Computed values

We ran r²SCAN with HSE06 band edges on boron replacing silicon (B<sub>Si</sub>) in dipotassium disilicate (No. 9) (Wyckoff site 4a, x = 0.34, y = 0.48, z = 0.64) and found that its unpaired electrons (charge +1) is 0.00, its unpaired electrons (charge 0) is 1 and its unpaired electrons (charge -1) is 0.00. We ran HSE on platinum diffusing interstitially in wurtzite beryllium monoxide (charge state +2) and found that its migration barrier (in all three dimensions) is 1.16 eV. We ran r²SCAN on the (20-1) surface of Ba2Mn2As2O (C2/m) (ending in As over Mn) and found that its calculated gap at face is 0.54 eV. We ran r²SCAN on the (001) facet of ordered ZnSe<sub>0.5</sub>S<sub>0.5</sub> (No. 115) (terminated by half a layer of Zn over S and, on the other side, terminated by half a layer of Zn over Se) and found that its mean surface energy is 0.68 J/m² and its mean tensile surface stress averaged over directions is -0.3 N/m. We ran HSE on Sr on Hf's site next to Ta on Hf's site in HfZrO4 (Pc) (an ordered alloy) (remark: the host may rearrange around Sr_Hf–Ta_Hf(+1)) and found that its net spin moment (charge +1) is 0 μB. When germanium on the calcium site (Ge<sub>Ca</sub>) in Ca2 Ge7 O16 (No. 117) is calculated with r²SCAN with HSE06 band edges (remark: further charges may be stable), the transition level above valence band (+2/+1) is 2.14 eV, the transition level below conduction band (+2/+1) is 2.91 eV, the transition level above valence band (+1/0) is 2.17 eV and the transition level below conduction band (+1/0) is 2.89 eV. We ran HSE on magnesium diffusing interstitially in monoclinic zirconium(IV) oxide (charge state +2) and found that its migration barrier (in all three dimensions) is 2.40 eV. We ran r²SCAN on the (100) surface of TlTi5Se8 (C2/m) (ending in Se over Ti) and found that its tensile surface stress averaged over directions is 0.7 N/m.